CsTiVF6 (Imma, no. 74) / r2SCAN+U / volume 16.5 Å^3/atom
YNiGa4 (Cmcm) / DFT-r2SCAN / line resistivity at 8 nm linewidth and 300 K (square cross-section, r2SCAN with any spin-orbit coupling correction) 31.0 μΩ cm / r2SCAN Drude scattering time τ of electrons at 300 K, including any SOC correction 9.7 fs / electrical resistivity due to phonon scattering at 77 K in the Ziman approximation, using r2SCAN with any correction for spin-orbit interaction 3.91 μΩ cm / plasma energy ħω_p calculated with r2SCAN, including any SOC shift 4.81 eV / relative temperature coefficient of the electron-phonon resistivity, d(ln ρ)/dT, at 300 K 0.354 % per K / r2SCAN electrical resistivity anisotropy ratio (max/min, including any SOC correction) 2.24
SrIn2Se4 (Fddd) / HSEsol / formation energy from the elements -1.16 eV atom⁻¹
Li3Ti2V3O10 (P-1) / Meep, on r2SCAN+U with the gap of HSE06 / extinction ratio of the wire grid at 193 nm 31.6 dB / transmittance of the wire-grid polariser at a wavelength of 193 nm 26 %